Simulation summary

LuNiGa5 in P4/mmm, +3% biaxial strain in the (001) plane by r2SCAN meta-GGA -> density of electronic states g(E) within roughly 0.2 eV on either side of the Fermi level 0.352 states/eV per atom, E$_{strain}$ 15.32 meV atom⁻¹, mean biaxial stress (tension positive) 4.742 GPa
In$_{4}$Bi in P$\bar{3}$m1, sheared by +3.6% between the [0001] and [11$\bar{2}$0] axes by PBEsol+D3(BJ) -> density of electronic states g(E) within roughly 0.2 eV on either side of the Fermi level 0.417 states/eV per atom, E$_{strain}$ 1.113 meV atom⁻¹, shear stress 0.359 GPa
SO2 in P42/mnm by r2SCAN+rVV10 -> density of electronic states g(E) within roughly 0.2 eV on either side of the Fermi level 0.102 states/eV per atom, ΔE relative to Aea2 1155 meV atom⁻¹
Hf$_{2}$VNiSi$_{4}$ in Pmm2, at the lattice parameters of Hf$_{2}$TiNiSi$_{4}$ by MS-PBEl -> density of electronic states g(E) within roughly 0.2 eV on either side of the Fermi level 0.569 states/eV per atom
ZrVCu$_{2}$Pb$_{4}$ in P4mm by r2SCAN meta-GGA -> density of electronic states g(E) within roughly 0.2 eV on either side of the Fermi level 0.514 states/eV per atom, degree of spin polarisation around E$_{F}$ 18.48 %, stiffness matrix element C11 114.0 GPa, stiffness matrix element C12 55.59 GPa, stiffness matrix element C13 53.20 GPa, stiffness matrix element C33 110.4 GPa
ZnWN$_{2}$ in P6$_{3}$mc by r2SCAN meta-GGA -> density of electronic states g(E) within roughly 0.2 eV on either side of the Fermi level 0.023 states/eV per atom
V$_{2}$GaC in P6$_{3}$/mmc by vdW-DF3-opt1 -> density of electronic states g(E) within roughly 0.2 eV on either side of the Fermi level 0.577 states/eV per atom
SrPt$_{2}$SnGe in P4/nmm by WC -> density of electronic states g(E) within roughly 0.2 eV on either side of the Fermi level 0.464 states/eV per atom
HfTaSnS$_{6}$ in Cm by r2SCAN+rVV10 -> density of electronic states g(E) within roughly 0.2 eV on either side of the Fermi level 0.233 states/eV per atom
TaW2Ti4Mo2 in C2/m by N12 -> density of electronic states g(E) within roughly 0.2 eV on either side of the Fermi level 1.285 states/eV per atom
MgTcF6 in R-3, at 20 GPa by r2SCAN meta-GGA (remark: doubtful: two programs disagree under PBEsol) -> density of electronic states g(E) within roughly 0.2 eV on either side of the Fermi level 1.820 states/eV per atom
bcc Cu by optB88-vdW -> density of electronic states g(E) within roughly 0.2 eV on either side of the Fermi level 0.315 states/eV per atom, mean carrier speed at the Fermi energy 10.90 10⁵ m/s, stiffness matrix element C11 127.5 GPa, stiffness matrix element C12 140.6 GPa, stiffness matrix element C44 90.38 GPa